When Fe (Im-3m) is measured, the Young's modulus is 210 GPa (99% Fe). When Fe (bcc, Im-3m) is measured, the shear modulus is 81.6 GPa. At the GGA-PBEsol level, cubic Fe (Fm-3m) (remark: doubtful) shows an electronic density of states near the Fermi level (within about 0.2 eV) of 1.601 states/eV per atom, an average vF of 3.775 10⁵ m/s, an isotropic shear modulus μ (Hill approximation) of 196.1 GPa, a polycrystalline Young's modulus (Hill) of 488.5 GPa, a c11 of 476.0 GPa and a c12 of 242.8 GPa.
According to rVV10, Ga2Se3S2 (Cm) has an atomic volume of 24.3 Å3/atom.
At the HSE level, monoclinic ordered Ga2Te2.5S0.5 (Cm) shows a computed VBM–CBM gap of 1.49 eV.
At the r²SCAN level, wurtzite GaAs (P6_3mc) (-1.5% biaxial strain in the (11-20) plane) shows an E_strain of 5.271 meV/atom and a mean biaxial stress (tension positive) of -2.507 GPa.
At the GGA-PBEsol level, HgAlAsSe (R3m) shows a B0 of 61 GPa.
According to r²SCAN, rhombohedral In3GaAs3Bi (R3m) (remark: without LO-TO splitting) has a highest phonon wavenumber at q = 0 (without LO–TO splitting) of 245 1/cm.
At the r²SCAN level, orthorhombic HfGe (Cmcm) shows an electronic density of states near the Fermi level (within about 0.2 eV) of 0.325 states/eV per atom.
At the GGA-PBEsol level, orthorhombic RhPt2Zn (Cmmm) shows a lowest optical phonon frequency at Γ (imaginary shown as negative) of 68.02 1/cm.
According to GGA-PBEsol, tetragonal PdNiSn4 (P4/mmm) has an electrical resistivity at 300 K of 11.6 micro-ohm cm.
According to rVV10, In2SeS5 (P1) has a CBM effective mass of 0.39 mₑ.
At the GGA-PBEsol level, tetragonal FrTl2NbS4 (I-42m) (-0.8% uniaxial strain along [110]) shows an atomic volume of 30.8 Å3/atom.
At the r²SCAN level, rhombohedral Ca2HgZnS4 (R3m) shows a unit-cell parameter a of 4.179 angstrom, a lattice parameter c of 42.21 angstrom, a density of 3.701 g/cm³ and an average nearest-neighbor distance ⟨dNN⟩ of 2.530 angstrom.
According to r²SCAN, BaYLiAg (I4/mmm) has a density of 4.763 g/cm³, an average nearest-neighbor distance ⟨dNN⟩ of 3.217 angstrom, a unit-cell parameter a of 5.469 angstrom, a lattice parameter c of 15.90 angstrom, an average distance from Ag to its 5 nearest neighbors of 3.098 angstrom and an average distance from Li to its 5 nearest neighbors of 3.202 angstrom.
According to r²SCAN, rhombohedral GaAlB2N4 (R3m) (+1% biaxial strain in the (0001) plane) has an atomic volume of 8.5 Å3/atom.
According to GGA-PBEsol, cubic Lu4NO3 (Pm-3m) has an atomic volume of 12.6 Å3/atom.
According to vdW-DF3-opt2, CuS2Cl (C2221) has a heat of formation of -0.36 eV per atom.
At the HISS level, tetragonal CaRhN (P4_2/mmc) shows an atomic volume of 16.2 Å3/atom.
At the HSE level, tetragonal Fe6Pt4NiPd (I4/mmm) shows a heat of formation of -0.44 eV per atom.
According to r²SCAN, trigonal Ba2PbS3 (P-3m1) has a CBM effective mass of 0.40 mₑ.
According to r²SCAN+D3(BJ), monoclinic IBr3Cl4 (Pm) (remark: doubtful) has a hole effective mass (harmonic mean over directions) of 2.311 mₑ.
Experimentally, unstrained CaIn2O4 (Pnma) has a band gap of 3.2 eV (powder, approximate, RuO2-loaded photocatalyst). According to rev-vdW-DF2, orthorhombic CaIn2O4 (Cmcm) (+1.5% biaxial strain in the (100) plane) has a computed direct band gap of 1.749 eV.
According to GGA-PBEsol, rhombohedral Cd7S6Se (R3m) has a hole effective mass (harmonic mean over directions) of 0.342 mₑ, an isotropic shear modulus μ (Hill approximation) of 17.27 GPa, a polycrystalline Young's modulus (Hill) of 47.27 GPa, a c11 of 88.70 GPa and a c12 of 48.02 GPa.
At the r²SCAN level, trigonal MgBePH (P3m1) shows a heat of formation of -0.39 eV per atom.
In experiments on Zn0.5Mg0.5Ga2O4 (alloy, spinel, Fd-3m), the thermal conductivity is 10.34 W/(m K) (single crystal, 298 K). At the PET-MAD-S 1.6 (machine-learned potential) level, MgZnGa4O8 (R3m) shows a lowest optical phonon frequency at Γ (imaginary shown as negative) of 129.6 1/cm, a mean κ_lat (T = 300 K) of 16.60 W/m-K, a basal-plane (⊥ c) lattice thermal conductivity at room temperature of 15.84 W/m-K, a κph ∥ c at room temperature of 18.13 W/m-K and an orientation-averaged phonon thermal conductivity at room temperature for isotopically pure material of 16.91 W/m-K.